CuRh4Zr5 (110) surface (P4/mmm, tetragonal), 4.6 Å slab
functional: HSE
remark: doubtful: it includes the strain energy of another functional's geometry
surface energy γ: 1.48 J m⁻²